First-principles data

compound & symmetry & functional & result \\
\hline
tetragonal ScK2H5 & P4/mmm, no. 123 & SevenNet-0 (machine-learned potential) & elastic constant C44 7.50 GPa; Poisson's ratio νH in the Hill approximation 0.253; vL (polycrystal) 4.268 km s⁻¹; shear sound speed (polycrystalline) 2.455 km s⁻¹; elastic Debye temperature θD 303.9 K \\
tetragonal Ga3InP2Sb2 & P-4m2, no. 115 & PET-MAD-S 1.6 (machine-learned potential) & elastic constant C44 45.37 GPa; Poisson's ratio νH in the Hill approximation 0.256; Vickers hardness (empirical model) 5.159 GPa; vL (polycrystal) 4.533 km s⁻¹; shear sound speed (polycrystalline) 2.597 km s⁻¹; elastic Debye temperature θD 290.7 K \\
PdNi2In & P4/mmm & MACE-MPA-0 (machine-learned potential) & elastic constant C44 82.63 GPa; Poisson's ratio νH in the Hill approximation 0.317; vL (polycrystal) 4.694 km s⁻¹; shear sound speed (polycrystalline) 2.432 km s⁻¹; elastic Debye temperature θD 334.1 K \\
VNi6In & P4/mmm & PET-OMat-S (machine-learned potential) & elastic constant C44 99.19 GPa; Poisson's ratio νH in the Hill approximation 0.301; vL (polycrystal) 5.683 km s⁻¹; shear sound speed (polycrystalline) 3.034 km s⁻¹; elastic Debye temperature θD 440.3 K \\
Ti3Ta3C4Si2 & P3m1 & PET-OMAD-S (machine-learned potential) & elastic constant C44 170.9 GPa; Poisson's ratio νH in the Hill approximation 0.253; vL (polycrystal) 6.395 km s⁻¹; shear sound speed (polycrystalline) 3.679 km s⁻¹; elastic Debye temperature θD 528.0 K \\
cubic SnCuPdHf & F-43m, no. 216 & DFT (PBEsol) & elastic constant C44 64.95 GPa; Poisson's ratio νH in the Hill approximation 0.401 \\
trigonal MgCd5Se3Te3 & P3m1, no. 156 & PET-MAD-S 1.6+D3(BJ) (machine-learned potential) & elastic constant C44 5.60 GPa; Poisson's ratio νH in the Hill approximation 0.400; vL (polycrystal) 3.205 km s⁻¹; shear sound speed (polycrystalline) 1.309 km s⁻¹; elastic Debye temperature θD 140.3 K \\
rhombohedral In4HgAs4S & R3m, no. 160 & SevenNet-0+D3(BJ) (machine-learned potential) & elastic constant C44 14.77 GPa; Poisson's ratio νH in the Hill approximation 0.352; vL (polycrystal) 3.521 km s⁻¹; shear sound speed (polycrystalline) 1.682 km s⁻¹; elastic Debye temperature θD 185.5 K \\
trigonal Zn5MgS3Te3 & P3m1, no. 156 & PET-OMAD-S (machine-learned potential) & elastic constant C44 18.71 GPa; Poisson's ratio νH in the Hill approximation 0.315; vL (polycrystal) 4.254 km s⁻¹; shear sound speed (polycrystalline) 2.211 km s⁻¹; elastic Debye temperature θD 255.0 K \\
cubic AuFe4Nb & F-43m, no. 216 & DFT (PBEsol) & elastic constant C44 125.7 GPa; highest spin moment of any atom 1.745 μB; Poisson's ratio νH in the Hill approximation 0.285; vL (polycrystal) 5.851 km s⁻¹; shear sound speed (polycrystalline) 3.208 km s⁻¹; elastic Debye temperature θD 458.1 K \\
rhombohedral Mo4W2TaTi & R-3m, no. 166 & PET-MAD-S 1.6 (machine-learned potential) & elastic constant C44 93.80 GPa; Poisson's ratio νH in the Hill approximation 0.301; vL (polycrystal) 4.936 km s⁻¹; shear sound speed (polycrystalline) 2.633 km s⁻¹; elastic Debye temperature θD 347.0 K \\
PdNiGa2 & P4/mmm & PET-OMat-S (machine-learned potential) & elastic constant C44 54.49 GPa; Poisson's ratio νH in the Hill approximation 0.383; vL (polycrystal) 4.448 km s⁻¹; shear sound speed (polycrystalline) 1.934 km s⁻¹; elastic Debye temperature θD 271.5 K \\
tetragonal CuPt2Y & P4/mmm, no. 123 & PET-OMat-S (machine-learned potential) & elastic constant C44 57.27 GPa; Poisson's ratio νH in the Hill approximation 0.333; vL (polycrystal) 4.060 km s⁻¹; shear sound speed (polycrystalline) 2.032 km s⁻¹; elastic Debye temperature θD 264.1 K \\
GaAlBi2 & I-42d & DFT (PBEsol) & elastic constant C44 27.55 GPa; Poisson's ratio νH in the Hill approximation 0.284; vL (polycrystal) 3.256 km s⁻¹; shear sound speed (polycrystalline) 1.789 km s⁻¹; elastic Debye temperature θD 187.2 K \\
tetragonal AlAgSiSe4 & I-4, no. 82 & MACE-MPA-0 (machine-learned potential) & elastic constant C44 19.46 GPa; Poisson's ratio νH in the Hill approximation 0.308; vL (polycrystal) 3.428 km s⁻¹; shear sound speed (polycrystalline) 1.805 km s⁻¹; elastic Debye temperature θD 202.0 K \\
trigonal Al2CaC2 & P-3m1, no. 164 & PET-OMAD-S (machine-learned potential) & elastic constant C44 106.3 GPa; Poisson's ratio νH in the Hill approximation 0.169; vL (polycrystal) 9.325 km s⁻¹; shear sound speed (polycrystalline) 5.886 km s⁻¹; elastic Debye temperature θD 823.7 K \\
cubic Mn4PdCo3 & Im-3m, no. 229 & DFT (PBEsol) & elastic constant C44 121.1 GPa; highest spin moment of any atom 3.110 μB; Poisson's ratio νH in the Hill approximation 0.290; vL (polycrystal) 6.110 km s⁻¹; shear sound speed (polycrystalline) 3.323 km s⁻¹; elastic Debye temperature θD 482.0 K \\
tetragonal ZrScS & P4/nmm, no. 129 & SevenNet-0 (machine-learned potential) & elastic constant C44 21.25 GPa; Poisson's ratio νH in the Hill approximation 0.362; vL (polycrystal) 5.323 km s⁻¹; shear sound speed (polycrystalline) 2.474 km s⁻¹; elastic Debye temperature θD 306.6 K \\
rhombohedral AgSr2As & R-3m, no. 166 & MACE-MPA-0 (machine-learned potential) & elastic constant C44 12.06 GPa; Poisson's ratio νH in the Hill approximation 0.331; vL (polycrystal) 3.071 km s⁻¹; shear sound speed (polycrystalline) 1.543 km s⁻¹; elastic Debye temperature θD 158.8 K \\
tetragonal Fe2NbZr & P4/mmm, no. 123 & PET-OMat-S (machine-learned potential) & elastic constant C44 43.65 GPa; Poisson's ratio νH in the Hill approximation 0.352; vL (polycrystal) 5.368 km s⁻¹; shear sound speed (polycrystalline) 2.568 km s⁻¹; elastic Debye temperature θD 346.7 K \\
MgHgZn2Se4 & I-42m & SevenNet-0 (machine-learned potential) & elastic constant C44 24.28 GPa; Poisson's ratio νH in the Hill approximation 0.347; vL (polycrystal) 3.683 km s⁻¹; shear sound speed (polycrystalline) 1.781 km s⁻¹; elastic Debye temperature θD 200.6 K \\
tetragonal Ru3WTi4 & I4/mmm, no. 139 & SevenNet-l3i5 (machine-learned potential) & elastic constant C44 59.97 GPa; Poisson's ratio νH in the Hill approximation 0.365; vL (polycrystal) 5.704 km s⁻¹; shear sound speed (polycrystalline) 2.633 km s⁻¹; elastic Debye temperature θD 358.6 K \\
tetragonal Ru2MoNb3 & P4/mmm, no. 123 & DFT (PBEsol) & elastic constant C44 77.96 GPa; directionally averaged bare plasma frequency 3.759 eV; Drude plasma frequency for light polarized in the basal plane 3.938 eV; Drude plasma energy ħω_p along the c axis 3.373 eV; direction-averaged resistivity scaling figure of merit (ρ0λ) 12.94 10⁻¹⁶ Ω m²; ρλ figure of merit for basal-plane transport 12.16 10⁻¹⁶ Ω m² \\
rhombohedral HgMgS2 & R-3m, no. 166 & PET-OMAD-S+D3(BJ) (machine-learned potential) & elastic constant C44 16.18 GPa; Poisson's ratio νH in the Hill approximation 0.293; vL (polycrystal) 3.950 km s⁻¹; shear sound speed (polycrystalline) 2.135 km s⁻¹; elastic Debye temperature θD 250.8 K \\
ZrNbAs2 & P63mc & SevenNet-l3i5 (machine-learned potential) & elastic constant C44 98.83 GPa; Poisson's ratio νH in the Hill approximation 0.352; vL (polycrystal) 5.197 km s⁻¹; shear sound speed (polycrystalline) 2.483 km s⁻¹; elastic Debye temperature θD 309.9 K \\
AuSnBi & P3m1 & PET-OMat-S (machine-learned potential) & elastic constant C44 12.88 GPa; Poisson's ratio νH in the Hill approximation 0.419; vL (polycrystal) 2.221 km s⁻¹; shear sound speed (polycrystalline) 0.830 km s⁻¹; elastic Debye temperature θD 92.88 K \\
rhombohedral InBa2KBr6 & R3, no. 146 & MACE-MPA-0 (machine-learned potential) & elastic constant C44 5.76 GPa; Poisson's ratio νH in the Hill approximation 0.381; vL (polycrystal) 2.532 km s⁻¹; shear sound speed (polycrystalline) 1.109 km s⁻¹; elastic Debye temperature θD 105.2 K \\
YScGaN3 & P3m1 & PET-OMat-S (machine-learned potential) & elastic constant C44 61.66 GPa; Poisson's ratio νH in the Hill approximation 0.356; vL (polycrystal) 6.616 km s⁻¹; shear sound speed (polycrystalline) 3.125 km s⁻¹; elastic Debye temperature θD 457.4 K \\
NbTa4Mo & P3m1 & PET-OMat-S (machine-learned potential) & elastic constant C44 40.85 GPa; Poisson's ratio νH in the Hill approximation 0.421; vL (polycrystal) 4.063 km s⁻¹; shear sound speed (polycrystalline) 1.500 km s⁻¹; elastic Debye temperature θD 194.3 K \\
Ag3TaS3Se & R3m & PET-OMat-S (machine-learned potential) & elastic constant C44 14.78 GPa; Poisson's ratio νH in the Hill approximation 0.292; vL (polycrystal) 2.739 km s⁻¹; shear sound speed (polycrystalline) 1.484 km s⁻¹; elastic Debye temperature θD 160.4 K \\
rhombohedral BeMn3Ta2 & R-3m, no. 166 & MACE-MPA-0 (machine-learned potential) & elastic constant C44 50.27 GPa; Poisson's ratio νH in the Hill approximation 0.365; vL (polycrystal) 4.770 km s⁻¹; shear sound speed (polycrystalline) 2.198 km s⁻¹; elastic Debye temperature θD 316.9 K \\
half-Heusler BiRhHf & - & DFT (PBEsol) & elastic constant C44 54.96 GPa; Poisson's ratio νH in the Hill approximation 0.325; vL (polycrystal) 4.104 km s⁻¹; shear sound speed (polycrystalline) 2.088 km s⁻¹; elastic Debye temperature θD 251.8 K \\